DFT results

hybrid DFT (HSE06) predicts that BeGeN₂ (space group Pmc2₁) has a volume of 9.1 Å³/atom.

DFT (r2SCAN) gives Al₂Nd₂O₇Sr (space group I4/mmm) a volume of 11.7 Å³/atom.